Computed values

We ran r2SCAN+rVV10 on the reaction HfCl4 → HfCl3* + Cl* at a full inhibitor layer of pinacolborane (bound by HBpin → BC6H12O2* + ½ H2; 2.7 per nm²), less one molecule per cell, on pristine Cu(111) (cell footprint 1.48 nm²) (remark: an unconfirmed saddle; the inhibitors move aside, over an unknown barrier) and found that its Hf–Cl distance of the forming or breaking bond in the activated complex is 3.20 Å and its Cl–Cu distance of the forming or breaking bond in the activated complex is 2.37 Å.